{"formula": "rhombohedral AlLaO3", "case": "Si-Mg pair (Si_Al–Mg_Al), charge 0, atom: O with 1 Si at 1.75 Å, 1 Mg at 2.06 Å and 4 La at 2.53 to 2.86 Å, 1.7 Å from the defect", "xc": "HSE06 ΔSCF on r²SCAN geometries", "remark": "such values missed their lab check", "O 1s core-level binding energy shift from the defect-free crystal [eV]": 0.18}